Calculated properties

LAK on r2SCAN geometries gives a Ga atom (bonded to 5 O at 1.86 to 2.09 Å) in amorphous indium gallium oxide with an atomic In:Ga ratio of 1:5 (defect-free, quenched sample 1) (remark: such values missed their lab check; a learned potential made the glass) a gallium-71 quadrupolar coupling C_Q of 19.4 MHz.

LAK on r2SCAN geometries predicts that a Ga atom (bonded to 4 O at 1.81 to 1.86 Å) in a-InGaZnO4 at a low density of 4.75 g/cm³ (defect-free, quenched sample 3) (remark: such values missed their lab check; a learned potential made the glass) has a gallium-71 quadrupolar coupling C_Q of 11.6 MHz.

r2SCAN predicts that a Ga atom (bonded to 4 O; to 5 O without the defect; 2.54 Å from the defect) at an O vacancy (charge +2; the missing O was bonded to 3 Ga and 1 Zn; nearest metals Ga at 1.9 Å, Zn at 2.4 Å, Ga at 2.4 Å, Ga at 2.5 Å and Ga at 3.2 Å) in amorphous gallium zinc oxide with an atomic Ga:Zn ratio of 5:1 (remark: such values missed their lab check; a learned potential made the glass) has a gallium-71 quadrupolar coupling C_Q of 24.0 MHz and a quadrupolar asymmetry parameter η_Q of 0.57.

r2SCAN predicts that a Ga atom (bonded to 6 O at 1.88 to 2.04 Å) in non-crystalline Ga2O3 (defect-free, quenched sample 4) (remark: such values missed their lab check; a learned potential made the glass) has a gallium-71 quadrupolar coupling C_Q of -13.0 MHz and a quadrupolar asymmetry parameter η_Q of 0.05.